{"formula": "NbPt₂Se₃S₃", "case": "sheet", "xc": "PBE+D3(BJ)", "density of states at the Fermi level [states/eV per atom]": 0.359}
{"formula": "Au₂Bi₂SnSb", "sg": "Pmm2", "xc": "GGA-PBEsol", "formation energy [eV/atom]": -0.05}